First-principles data

hybrid organosilica glass (SiCOH) with CH2 substituted for one in four bridging oxygens (simulation cell Si32C16O48H32), reaction Si-O + CH3OH → Si-OCH3 + H-O of one molecule with one Si-O bond, avg. over 3 typical bond sites by rev-vdW-DF2 on r²SCAN+rVV10 geometries (remark: barely checked against measurements; the glass is a bond-switching model; probably about 0.2 eV too low, to judge by coupled cluster on molecules; a higher saddle may lie on the way; at some sites a higher saddle may lie on the way) => energy of the activated complex relative to the free gas and the bare glass 1.68 eV, reaction barrier measured from the molecule's most stable state beside the bond 2.24 eV
Si52N56H16 supercell representing Si-rich amorphous SiN:H with 13 at% H, reaction Si-H + HCl → Si-Cl + H2 of one molecule with one Si-H bond, at one 1.5 Å bond picked for a low transition state and for a low product, with the attacked Si bonded to 1 H, 2 N and 1 Si, and the leaving H to 1 Si by r²SCAN on r²SCAN+rVV10 geometries (remark: barely checked against measurements; the glass is a bond-switching model; probably about 0.2 eV too low, to judge by coupled cluster on molecules) => energy of the activated complex relative to the free gas and the bare glass 0.49 eV, reaction barrier measured from the molecule's most stable state beside the bond 0.57 eV
a-SiOC (9 at.% C, H-free, Si42C10O64 supercell), reaction Si-O + CH3OH → Si-OCH3 + H-O of one molecule with one Si-O bond, lowest value found among bonds of this type by PBE0-D3(BJ) on r²SCAN+rVV10 geometries (remark: barely checked against measurements; the glass is a bond-switching model; probably about 0.2 eV too low, to judge by coupled cluster on molecules) => energy of the activated complex relative to the free gas and the bare glass -0.47 eV
borosilicate glass with four B to 15 Si (modelled as Si30B8O72), reaction B-O + H2 → B-H + H-O of one molecule with one B-O bond, mean over 3 typical bonds by PBE0-D3(BJ) on r²SCAN+rVV10 geometries (remark: barely checked against measurements; the glass is a bond-switching model; probably about 0.2 eV too low, to judge by coupled cluster on molecules; at some sites the attacked bond doesn't fully break) => energy of the activated complex relative to the free gas and the bare glass 2.00 eV, reaction barrier measured from the molecule's most stable state beside the bond 1.90 eV